Computed values

Task: estimate the rev-vdW-DF2 with HSE06 band edges result for Bi on Sb's site in AlSb in F-43m (with the pure elements as reservoirs) (remark: not checked against measurements).
Answer: E_form (E_F at midgap) 0.51 eV and equilibrium charge state for a mid-gap Fermi level 0.00 e

Q: What does transition-state theory on RPBE//r2SCAN+rVV10 give for the reaction GeCl4(g) → GeCl3* + Cl* (dissociative adsorption; GeCl3 goes to the Ge rest atom and Cl to the Ge adatom) at an adatom and the nearest rest atom (bare Ge and bare Ge) on clean germanium (111) surface with a 2×2 array of adatoms (1.66 nm² cell) (remark: r2SCAN+rVV10 missed its lab check on barriers; the saddle may be that of another motion)?
A: The log10 of the gas-surface reaction rate in s⁻¹ per free site at a reactant gas pressure of 1 Torr and 400 °C is -3.2 and the log10 of the gas-surface reaction rate in s⁻¹ per free site at a reactant gas pressure of 1 Torr and 500 °C is -2.6.

Q: What does r2SCAN meta-GGA give for Zn replacing Ga in β-Ga₂O₃ (on the Ga site with 4 O neighbours at a mean 1.84 Å, net spin 1 μB at charge 0 and 0 μB at charge -1, in a metastable form at charge -1) (remark: such barriers missed their lab check, and real ones can be far lower)?
A: The classical activation energy for electron capture at charge 0, from the CC diagram is 1.66 eV.

Task: estimate the PBEsol on r2SCAN geometries result for Ni dissolved in AlRh in Pm3̄m (rich limits set by the pure elements or spontaneous vacancies, ignoring other compounds) (remark: the same calculation in r2SCAN missed its lab check; this route is in doubt).
Answer: equilibrium E_a for Rh-vacancy-assisted diffusion from the ground-state site, Rh-rich 6.96 eV and equilibrium E_a for Rh-vacancy-assisted diffusion from the ground-state site, Al-rich 3.39 eV